Relaxed structures from a DFT study of In on Hf's site near the interface of amorphous HfO2 on amorphous In3GaZn2O8

They can include metastable forms and reference structures, such as a clean host or a free molecule. Learned potentials proposed many of the starting structures, and made any amorphous part.

A periodic cell (Ga20Hf79In61O320Zn40, net moment 1 μB), relaxed in HSE06:
520
Lattice="11 11 0 -11 11 0 0 0 26.6804" pbc="T T T"
O 4.349 5.817 0.338
In 1.717 9.252 0.261
O 4.334 16.863 0.302
In 1.673 20.309 0.283
O 5.038 11.051 0.536
Ga 0.844 4.071 0.735
O 3.482 8.311 0.723
O -7.528 8.387 0.651
O -5.794 11.087 0.694
Ga 0.844 15.088 0.744
O -0.482 5.387 0.908
O -0.478 16.412 0.922
In -1.353 1.827 0.953
In -1.349 12.831 0.963
O 0.42 7.782 1.104
Zn 5.046 12.907 1.104
O 0.393 18.817 1.117
Zn -5.96 12.969 1.164
O -3.974 5.346 1.422
Zn 6.898 7.403 1.424
Zn -4.087 7.451 1.429
O -3.964 16.322 1.436
O -3.515 9.645 1.469
O 7.427 9.687 1.467
O -2.125 7.348 1.559
O -2.148 18.365 1.564
In -1.385 9.411 1.79
In -1.402 20.403 1.805
O 0.589 2.621 1.926
O 1.956 5.072 1.947
O 0.694 10.218 1.896
In 1.902 11.947 1.94
O 0.616 13.601 1.907
O 0.673 21.236 1.946
In -6.196 9.546 2.008
In 4.852 9.542 1.964
In -9.125 11.973 2.028
O 1.948 16.086 1.952
In 3.663 6.553 2.116
In 3.661 17.563 2.078
Zn -3.828 11.423 2.21
In -2.109 5.278 2.339
Zn 7.207 11.437 2.284
Ga 0.733 6.454 2.384
O 3.554 13.166 2.443
Zn 5.926 15.148 2.398
In -2.094 16.285 2.357
Ga 0.73 17.476 2.386
O -1.78 11.433 2.49
O 9.225 11.427 2.482
O -7.448 13.181 2.488
O -4.546 13.325 2.543
O 6.437 13.302 2.506
Zn -5.027 15.172 2.513
O -1.841 3.221 2.773
O -5.636 7.658 2.755
O 5.38 7.652 2.765
O -1.811 14.227 2.778
O 3.105 10.418 2.933
O -7.907 10.431 2.983
O 2.123 18.389 3.23
Zn 3.021 3.859 3.289
O 2.106 7.361 3.267
Zn 3.026 14.848 3.259
O 4.608 16.065 3.415
O 4.605 5.072 3.464
O -0.501 5.961 3.646
O -5.222 10.728 3.569
O 5.765 10.729 3.551
In 1.52 9.255 3.694
O -0.505 17.01 3.654
In 1.503 20.256 3.717
O -0.75 9.099 3.882
Zn -6.769 11.872 3.876
Zn 4.202 11.862 3.854
O -0.772 20.117 3.902
In -0.01 3.397 4.001
Zn -3.215 13.417 3.977
Zn 7.749 13.456 3.969
In 0.009 14.35 4.005
O -3.1 5.639 4.241
O -3.108 16.638 4.244
O 0.656 1.308 4.303
O 0.654 12.281 4.309
In -1.071 11.121 4.519
In 9.93 11.146 4.519
In -5.249 6.589 4.653
In 5.751 6.607 4.679
In -1.778 7.39 4.661
O 1.85 15.01 4.746
In -1.784 18.401 4.679
O 1.839 4.017 4.769
O -3.738 8.105 4.861
O 7.26 8.114 4.879
O 7.997 11.696 4.948
O -2.99 11.684 4.972
In -4.377 9.946 5.328
In 6.618 9.958 5.322
O -7.543 12.329 5.528
O 3.453 12.32 5.516
O -1.204 3.687 5.648
O -1.194 14.686 5.641
O 3.813 6.922 5.681
O 1.824 9.307 5.744
O -3.934 14.1 5.689
O 7.058 14.107 5.688
O 3.811 17.909 5.67
O -9.179 9.278 5.758
Ga -2.917 4.665 5.855
Ga -2.912 15.657 5.853
In 2.594 5.274 6.232
In 2.59 16.262 6.221
O -4.692 5.527 6.346
O -6.28 9.709 6.328
O 4.724 9.716 6.323
In -9.486 12.131 6.257
In 1.512 12.094 6.257
O -4.688 16.523 6.354
O -1.115 7.903 6.546
Ga -7.664 8.466 6.523
Ga 3.331 8.483 6.52
O -0.369 11.014 6.53
O 10.641 11.031 6.525
O -1.118 18.912 6.561
Ga -6.76 11.402 6.927
Ga 4.244 11.409 6.921
Zn -5.496 14.597 6.876
Zn 5.5 14.602 6.877
Zn 0.293 9.155 6.977
In -3.389 12.427 6.965
In 7.612 12.435 6.957
Zn 0.291 20.165 6.981
O -3.583 10.361 7.215
O 7.423 10.37 7.206
O -5.448 12.573 7.407
O 5.553 12.579 7.402
O 3.833 4.268 7.497
O -2.201 5.299 7.463
O 1.011 5.506 7.493
O 3.827 15.266 7.496
O -2.193 16.296 7.458
O 1.012 16.498 7.487
In -0.434 3.966 7.668
In -0.432 14.957 7.666
O 0.84 2.245 7.925
Ga -1.861 7.032 7.942
O -8.286 11.277 7.92
O 2.722 11.272 7.917
O 0.839 13.232 7.919
Ga -1.856 18.026 7.948
O -1.927 2.306 8.072
O -1.928 13.303 8.075
Zn -4.645 6.054 8.167
O 2.805 8.105 8.248
Zn -4.639 17.048 8.174
O 2.815 19.099 8.258
In -0.708 11.566 8.57
In 10.294 11.572 8.568
O -3.471 7.548 8.741
O 7.533 7.545 8.743
O -4.67 15.079 8.813
O 6.327 15.085 8.809
O 0.463 9.751 8.865
O 0.464 20.755 8.868
Zn 1.465 6.714 8.985
Zn 1.467 17.71 8.979
In 7.024 9.65 9.084
In -3.979 9.653 9.094
O -0.601 7.011 9.29
O -0.594 18.008 9.293
Zn -5.582 12.321 9.421
Zn 5.418 12.321 9.418
Zn -8.875 12.92 9.361
Zn 2.123 12.919 9.358
In 4.3 4.46 9.544
In -8.397 9.777 9.531
In 2.601 9.773 9.53
In 4.297 15.461 9.543
O -5.994 10.388 9.58
O 5.015 10.388 9.572
In -2.985 3.359 9.748
O -1.974 10.033 9.74
O 9.026 10.035 9.735
O -3.715 12.25 9.728
O 7.285 12.262 9.725
In -2.983 14.353 9.749
O -0.97 4.227 9.793
O -5.741 6.415 9.825
O 5.263 6.412 9.831
O -0.97 15.226 9.793
O -7.022 13.451 9.89
O 3.976 13.451 9.886
O 2.655 5.646 10.252
Ga -0.51 8.79 10.261
O 2.652 16.645 10.252
Ga -0.507 19.791 10.261
O -0.581 1.187 10.521
O -0.582 12.187 10.521
O 1.313 8.024 10.713
O -8.69 11.437 10.747
O 2.308 11.436 10.742
O 1.321 19.027 10.714
Ga -1.206 5.894 10.78
Ga -1.204 16.893 10.783
In -4.004 7.042 10.981
In 6.999 7.042 10.986
In 3.772 7.169 11.136
In 3.766 18.177 11.123
O 1.644 2.954 11.187
O -2.998 5.258 11.163
O -4.369 9.058 11.161
O 6.634 9.057 11.155
In 8.513 11.577 11.244
O 1.642 13.953 11.188
O -2.996 16.259 11.169
O -1.845 7.651 11.327
In -2.484 11.575 11.252
O -1.842 18.653 11.325
O -7.435 9.138 11.549
O 3.566 9.135 11.532
Ga -5.846 10.123 11.54
Ga 5.155 10.12 11.531
In -0.394 3.018 11.579
In -0.396 14.018 11.579
O -2.488 2.698 11.768
Zn 0.75 11.373 11.849
O -2.49 13.697 11.768
Zn -10.249 11.375 11.851
In -7.445 12.912 11.925
In 3.554 12.91 11.921
O 4.037 4.057 12.113
In 2.027 4.772 12.108
O -0.207 9.677 12.088
O 4.035 15.056 12.11
In 2.025 15.773 12.11
O -0.205 20.678 12.087
O -0.13 5.221 12.169
O -5.582 11.876 12.225
O 5.416 11.875 12.216
O -0.131 16.222 12.172
O -5.605 6.739 12.537
O 5.402 6.735 12.546
In 1.311 8.31 12.785
In 1.313 19.312 12.788
Zn -2.954 4.204 12.903
Zn -2.96 15.2 12.906
O -2.946 10.692 13.025
O 8.052 10.693 13.017
In -1.888 8.789 13.082
In -1.886 19.792 13.08
O -0.167 1.515 13.161
O 2.594 6.587 13.168
O -0.176 12.51 13.158
O 2.587 17.585 13.178
Ga 4.972 5.083 13.275
Ga 4.97 16.087 13.267
O -8.379 12.007 13.571
O 2.615 12.004 13.563
O -5.796 9.855 13.678
O 5.2 9.852 13.666
O -4.616 15.072 13.801
O 6.39 15.089 13.793
O -0.309 7.481 13.861
O -0.31 18.483 13.862
O 1.239 3.929 13.959
Zn -5.131 8.043 13.963
Zn 5.868 8.046 13.972
O 1.231 14.931 13.958
O -3.274 7.734 14.097
O 7.726 7.74 14.095
Hf -4.64 11.415 14.213
Hf 6.359 11.411 14.202
Zn -7.626 10.365 14.334
Zn 3.371 10.365 14.328
O -1.808 4.596 14.417
Hf -0.028 5.572 14.374
O -1.812 15.598 14.418
Hf -0.032 16.575 14.378
O 2.232 8.764 14.648
Hf 1.2 2.031 14.694
Zn -1.211 11.733 14.702
Zn 9.79 11.741 14.693
Hf 1.19 13.029 14.685
O 2.228 19.765 14.657
O 4.318 5.295 15.01
O 4.317 16.294 15.004
O -5.797 12.915 15.111
O 5.211 12.923 15.089
Hf 3.133 6.995 15.341
Hf 3.131 17.986 15.337
O -10.506 10.955 15.389
O 0.494 10.954 15.396
O 8.077 11.449 15.379
O -2.924 11.452 15.389
Zn -2.708 6.707 15.567
Zn -2.711 17.709 15.559
O -0.553 2.443 15.663
O -6.111 7.972 15.654
O 4.892 7.975 15.666
O -0.559 13.444 15.662
O 1.486 5.915 15.818
Hf -5.184 14.886 15.775
Hf 5.826 14.892 15.766
O 1.48 16.917 15.83
O -5.125 10.768 16.197
O 5.868 10.768 16.179
O 2.464 13.379 16.23
O -0.988 5.943 16.256
O -7.878 10.716 16.29
O 3.123 10.717 16.285
O -8.54 13.36 16.26
O -0.998 16.947 16.259
Hf -1.741 3.863 16.437
O -4.042 5.441 16.385
O -3.523 13.8 16.394
O 7.489 13.803 16.38
Hf -1.752 14.863 16.437
O -4.044 16.44 16.376
Hf -9.63 9.741 16.665
Hf 1.375 9.738 16.675
Hf 4.343 12.214 16.842
Hf -6.65 12.198 16.871
O -3.352 7.927 17.059
O 7.637 7.931 17.058
Hf -5.184 8.918 17.183
Hf 5.808 8.937 17.194
O 2.491 7.829 17.261
Hf -3.221 11.909 17.32
Hf 7.784 11.917 17.307
O -6.337 14.379 17.349
O 4.68 14.387 17.339
O 2.502 18.828 17.272
O -0.197 8.288 17.377
O -0.201 19.293 17.369
O 0.151 4.109 17.605
Hf 0.655 6.415 17.644
O 0.129 15.109 17.601
O -1.537 10.683 17.671
O 9.469 10.69 17.658
Hf 0.642 17.419 17.657
Hf 2.027 3.308 17.936
Hf 2.004 14.312 17.911
O -1.753 2.08 18.243
O -2.362 4.653 18.216
O -1.761 13.075 18.249
O -2.376 15.652 18.218
Hf -1.952 8.8 18.338
O 5.945 12.268 18.32
Hf -3.913 17.034 18.333
Hf -1.96 19.813 18.327
Hf -3.919 6.016 18.35
O -5.696 7.369 18.4
O 5.311 7.396 18.426
O -5.052 12.264 18.358
O -6.503 9.878 18.501
O 4.497 9.897 18.522
O -3.781 10.003 18.516
O 7.221 10.023 18.511
O -9.719 10.675 18.466
O 1.288 10.675 18.472
O 2.191 5.186 18.714
O -7.613 12.886 18.73
O 3.363 12.893 18.675
O 2.18 16.177 18.71
O 0.901 2.124 19.13
O 0.894 13.131 19.126
Hf -0.522 0.567 19.226
Hf -0.518 11.564 19.232
Hf -7.401 8.122 19.336
O -5.032 15.834 19.314
O 5.978 15.81 19.34
Hf -0.944 3.681 19.433
Hf 3.625 8.152 19.391
Hf 5.244 13.991 19.44
Hf -0.959 14.674 19.437
O -0.307 5.887 19.503
O -2.653 7.187 19.496
Hf -5.741 14.028 19.453
O -0.325 16.865 19.505
O -2.648 18.195 19.489
O 1.516 7.728 19.749
O 1.475 18.699 19.715
O -0.974 9.486 19.991
Hf -5.094 10.636 20.026
Hf 5.897 10.7 20.024
O -0.988 20.492 19.983
Hf -8.522 11.655 20.095
Hf 2.497 11.684 20.087
O 6.825 13.436 20.51
O -4.194 13.472 20.548
Hf 1.535 5.79 20.637
Hf 1.52 16.774 20.636
O -1.163 1.947 20.703
O -2.28 4.503 20.726
O 3.634 6.569 20.66
O -8.29 9.678 20.697
O 2.721 9.722 20.739
O 4.515 12.034 20.721
O -1.169 12.94 20.707
O -2.293 15.5 20.732
O 3.604 17.573 20.654
O -6.498 11.959 20.776
O -5.915 8.968 20.853
O 5.073 9.034 20.904
O 0.493 4.003 21.027
O -10.365 11.174 21
O 0.639 11.189 21.001
O 0.483 14.989 21.031
Hf -1.689 6.344 21.134
O 4.289 14.676 21.141
Hf -1.707 17.34 21.131
Hf 0.711 9.081 21.189
O -6.709 14.699 21.156
Hf 0.699 20.059 21.167
O -3.656 10.613 21.359
O 7.328 10.636 21.37
O -8.697 12.926 21.704
O 2.303 12.925 21.719
O 0.114 6.99 21.878
O 0.101 17.974 21.87
Hf -3.511 14.51 22.033
Hf 7.499 14.481 21.992
Hf 0.328 2.151 22.079
O -2.943 7.607 22.098
Hf 0.319 13.146 22.081
O -2.96 18.604 22.099
Hf 4.386 5.516 22.241
Hf 4.394 16.466 22.203
O -4.584 5.191 22.387
O -4.6 16.226 22.398
O 2.259 5.65 22.54
Hf -7.087 9.049 22.544
O 2.255 16.626 22.534
Hf 3.905 9.153 22.592
Hf -2.782 9.521 22.673
Hf 8.207 9.52 22.655
Hf 4.157 13.146 22.657
Hf -6.848 13.202 22.677
O 1.968 8.574 22.818
O -0.768 9.405 22.797
O -6.628 11.055 22.756
O 1.963 19.541 22.789
O -0.779 20.389 22.781
O -2.128 5.354 23.071
O 4.224 11.041 23.12
O -2.155 16.349 23.078
O -6.184 7.334 23.216
O -2.096 2.613 23.277
O 4.788 7.385 23.274
O -4.812 13.399 23.284
O 6.2 13.358 23.257
O -2.105 13.616 23.291
O 4.05 15.055 23.641
O 0.576 0.679 23.706
O 4.021 4.072 23.661
O 0.606 11.689 23.721
O 0.438 3.248 23.814
Hf -3.72 6.573 23.789
Hf 1.352 6.884 23.826
O 0.421 14.255 23.815
Hf -3.733 17.591 23.809
Hf 1.344 17.866 23.813
O -2.373 10.912 24.248
O 8.612 10.907 24.237
O -3.707 8.626 24.265
O 7.275 8.65 24.259
Hf -1.266 4.21 24.549
O -7.813 12.728 24.467
O 3.208 12.819 24.553
Hf -1.285 15.214 24.559
O -7.123 9.283 24.662
Hf -0.477 10.258 24.689
Hf -3.47 12.698 24.686
Hf 7.549 12.705 24.667
Hf -0.491 21.243 24.669
O 3.745 9.22 24.847
O -0.058 5.917 24.903
O -4.834 11.184 24.916
O -0.064 16.916 24.909
O -5.241 5.844 24.999
O 5.758 5.823 25.012
O 6.141 11.209 24.952
O 2.829 17.368 25.019
O 2.814 6.334 25.055
O 0.607 8.519 25.233
O 0.6 19.52 25.232
Hf 1.194 1.87 25.253
Hf 4.132 11.129 25.27
Hf 1.18 12.918 25.256
O -2.962 3.514 25.475
O -2.573 6.235 25.478
Hf -6.492 7.484 25.536
In -6.827 11.175 25.493
O -2.968 14.518 25.491
O -2.577 17.26 25.481
Hf 3.849 4.391 25.626
Hf 4.498 7.425 25.596
Hf 3.863 15.412 25.605
Hf -3.695 9.899 26.066
Hf 7.311 9.905 26.071
O -0.141 0.547 26.181
O -0.394 3.107 26.202
O -1.684 9.15 26.2
O -0.141 11.586 26.189
O -0.399 14.138 26.214
O -1.699 20.154 26.208
O 2.177 3.505 26.255
Zn -4.213 4.732 26.294
O 2.171 14.555 26.25
Zn -4.246 15.688 26.32
Hf -0.968 7.117 26.36
O -5.755 14.214 26.413
Hf -0.968 18.125 26.36
O 2.384 11.309 26.513
O 5.252 14.264 26.452
O -4.957 8.34 26.555
O 6.052 8.325 26.557
O -8.647 11.361 26.62
O -3.027 11.973 26.636
O 7.971 11.971 26.62
